Calculated properties

r²SCAN gives the jump of one solute W atom into a neighboring Mo vacancy in Mo (space group Im-3m) (2.73 Å jump with fractional vector 0.5, 0.5, 0.5) (remark: not checked against measurements) a saddle-point energy relative to the initial state of 1.62 eV. RPBE gives the migration of a substitutional Zn impurity atom into a neighboring V_Ag in Ag (space group #225) (2.9 Å jump with fractional vector 0, 0.5, 0.5) (remark: not checked against measurements) a saddle-point energy relative to the initial state of 0.31 eV. PBEsol gives the migration of a substitutional Ti impurity atom into a neighboring V_Au in Au (space group #225) (2.92 Å jump with fractional vector 0, 0.5, 0.5) (remark: not checked against measurements; sensitive to the k-points; not relaxed in its magnetic state) a saddle-point energy relative to the initial state of 1.05 eV. RPBE predicts that the jump of one solute Zr atom into a neighboring Ta vacancy in Ta (space group Im-3m) (2.86 Å jump with fractional vector 0.5, 0.5, 0.5) (remark: not checked against measurements) has a saddle-point energy relative to the initial state of 0.40 eV. RPBE gives the vacancy-mediated Cu self-diffusion jump in Cu$_{3}$Al (space group #59) (2.56 Å jump with fractional vector -0.5, 0, -0.33, from the 4e Cu site to an equivalent one, with the a axis shorter than b) (remark: not checked against measurements) a saddle-point energy relative to the initial state of 0.70 eV. RPBE gives the vacancy-mediated Al self-diffusion jump in Al$_{3}$Nb (space group #139) (2.88 Å jump with fractional vector -0.5, 0, -0.25, from the 2b Al site to the 4d Al site, D022 structure) (remark: not checked against measurements) a saddle-point energy relative to the initial state of 0.76 eV and an energy barrier for the reverse jump of 1.17 eV. RPBE predicts that the vacancy-mediated Si self-diffusion jump in LuSi (space group #63) (2.47 Å jump with fractional vector 0, 0.16, -0.5) (remark: not checked against measurements) has a saddle-point energy relative to the initial state of 0.74 eV. PBEsol predicts that the vacancy-mediated Al self-diffusion jump in Al$_{3}$Zr (space group #139) (2.95 Å jump with fractional vector 0, -0.5, -0.13, from the 4c Al site to the 4e Al site, D023 structure) (remark: not checked against measurements) has a saddle-point energy relative to the initial state of 1.17 eV and an energy barrier for the reverse jump of 1.07 eV. r²SCAN gives the vacancy-mediated Al self-diffusion jump in ZrAl (space group #63) (3.37 Å jump with fractional vector 1, 0, 0) (remark: not checked against measurements; not relaxed in its magnetic state) a saddle-point energy relative to the initial state of 2.19 eV. PBEsol gives the jump of one host Si atom into a neighboring Si vacancy in TiSi2 (space group Cmcm) (3.15 Å jump with fractional vector 0, -0.19, 0.5, from the 4c Si site whose nearest neighbor is Si at 2.38 Å to the 4c Si site whose nearest neighbor is Si at 2.51 Å) (remark: not checked against measurements) a saddle-point energy relative to the initial state of 1.66 eV and an energy barrier for the reverse jump of 1.82 eV. r²SCAN gives the vacancy-mediated Lu self-diffusion jump in Al$_{3}$Lu (space group #221) (4.16 Å jump with fractional vector 1, 0, 0) (remark: not checked against measurements; another atom leaves its site on the way) a saddle-point energy relative to the initial state of 4.44 eV. r²SCAN gives the vacancy-mediated Hf self-diffusion jump in HfSi$_{2}$ (space group #63) (3.58 Å jump with fractional vector 0, -0.21, -0.5) (remark: not checked against measurements; another atom leaves its site on the way) a saddle-point energy relative to the initial state of 5.64 eV. PBEsol predicts that the migration of a substitutional Si impurity atom into a neighboring V_Al in Al (space group #225) (2.83 Å jump with fractional vector 0, 0.5, 0.5) (remark: not checked against measurements) has a saddle-point energy relative to the initial state of 0.55 eV. PBEsol predicts that the migration of a substitutional Mg impurity atom into a neighboring V_Ru in Ru (space group #194) (2.64 Å jump with fractional vector 0.33, 0.67, 0.5) (remark: not checked against measurements) has a saddle-point energy relative to the initial state of 0.72 eV. PBEsol gives the migration of a substitutional Ti impurity atom into a neighboring V_Cu in Cu (space group #225) (2.53 Å jump with fractional vector 0, 0.5, 0.5) (remark: not checked against measurements) a saddle-point energy relative to the initial state of 0.42 eV. RPBE gives the jump of one host Al atom into a neighboring Al vacancy in PtAl2 (space group Fm-3m) (2.95 Å jump with fractional vector 0, 0, 0.5) (remark: not checked against measurements) a saddle-point energy relative to the initial state of 0.92 eV. PBEsol gives the vacancy-mediated Si self-diffusion jump in W$_{5}$Si$_{3}$ (space group #140) (2.47 Å jump with fractional vector 0, 0, -0.5, from the 4a Si site to an equivalent one) (remark: not checked against measurements) a saddle-point energy relative to the initial state of 1.14 eV. RPBE gives the vacancy-mediated Ti self-diffusion jump in Ti$_{5}$Si$_{3}$ (space group #193) (3.12 Å jump with fractional vector -0.08, 0.33, 0.25, from the 4d Ti site to the 6g Ti site) (remark: not checked against measurements) a saddle-point energy relative to the initial state of 2.15 eV and an energy barrier for the reverse jump of 2.88 eV. PBEsol gives the vacancy-mediated Si self-diffusion jump in IrSi (space group #62) (3.61 Å jump with fractional vector 0.14, -0.5, -0.5) (remark: not checked against measurements; the crystal distorts easily, so it may depend on the cell; may depend on the cell's size) a saddle-point energy relative to the initial state of 1.64 eV. PBEsol gives the vacancy-mediated Rh self-diffusion jump in RhSi (space group #62) (3.01 Å jump with fractional vector 0, -0.5, 0.4) (remark: not checked against measurements) a saddle-point energy relative to the initial state of 3.28 eV. r²SCAN predicts that the migration of a substitutional Ir impurity atom into a neighboring V_Nb in Nb (space group #229) (2.86 Å jump with fractional vector 0.5, 0.5, 0.5) (remark: not checked against measurements) has a saddle-point energy relative to the initial state of 1.59 eV. RPBE predicts that the vacancy-mediated Ti self-diffusion jump in TiAl (space group #123) (2.81 Å jump with fractional vector 1, 0, 0) (remark: not checked against measurements; not relaxed in its magnetic state) has a saddle-point energy relative to the initial state of 1.04 eV. PBEsol predicts that the migration of a substitutional Zr impurity atom into a neighboring V_W in W (space group #229) (2.74 Å jump with fractional vector 0.5, 0.5, 0.5) (remark: not checked against measurements) has a saddle-point energy relative to the initial state of 1.04 eV. r²SCAN predicts that the vacancy-mediated Al self-diffusion jump in AuAl (space group #11) (3.43 Å jump with fractional vector 0, -1, 0, from the 2e Al site whose nearest neighbor is Au at 2.61 Å to an equivalent one, cell with β = 92°) (remark: not checked against measurements; the jump passes through an intermediate minimum) has a saddle-point energy relative to the initial state of 0.51 eV. RPBE gives the jump of one host Si atom into a neighboring Si vacancy in TaSi2 (space group P6222) (2.62 Å jump with fractional vector 0.32, 0.63, 0) (remark: not checked against measurements) a saddle-point energy relative to the initial state of 0.67 eV. PBEsol gives the vacancy-mediated Si self-diffusion jump in HfSi (space group #62) (2.45 Å jump with fractional vector -0.09, 0.5, 0.28) (remark: not checked against measurements) a saddle-point energy relative to the initial state of 0.86 eV. r²SCAN predicts that the vacancy-mediated Rh self-diffusion jump in Rh$_{2}$Si (space group #62) (2.8 Å jump with fractional vector -0.37, 0, 0.27, from the 4c Rh site whose nearest neighbor is Si at 2.47 Å to the 4c Rh site whose nearest neighbor is Si at 2.39 Å) (remark: not checked against measurements) has a saddle-point energy relative to the initial state of 1.33 eV and an energy barrier for the reverse jump of 1.37 eV. r²SCAN predicts that the vacancy-mediated Al self-diffusion jump in Re$_{2}$Al (space group #139) (2.98 Å jump with fractional vector -1, 0, 0) (remark: not checked against measurements) has a saddle-point energy relative to the initial state of 3.28 eV. r²SCAN gives the vacancy-mediated Si self-diffusion jump in MoSi$_{2}$ (space group #139) (2.58 Å jump with fractional vector 0, 0, 0.33) (remark: not checked against measurements) a saddle-point energy relative to the initial state of 1.35 eV. RPBE predicts that the jump of one host Si atom into a neighboring Si vacancy in NbSi2 (space group P6222) (2.56 Å jump with fractional vector 0.32, 0.16, 0.33) (remark: not checked against measurements) has a saddle-point energy relative to the initial state of 0.77 eV. RPBE gives the vacancy-mediated Si self-diffusion jump in ZrSi$_{2}$ (space group #63) (2.6 Å jump with fractional vector -0.5, 0, -0.5, from the 4c Si site whose nearest neighbor is Si at 2.60 Å to an equivalent one) (remark: not checked against measurements) a saddle-point energy relative to the initial state of 0.76 eV. PBEsol predicts that the vacancy-mediated Si self-diffusion jump in Mo$_{5}$Si$_{3}$ (space group #140) (2.45 Å jump with fractional vector 0, 0, -0.5, from the 4a Si site to an equivalent one) (remark: not checked against measurements) has a saddle-point energy relative to the initial state of 0.92 eV.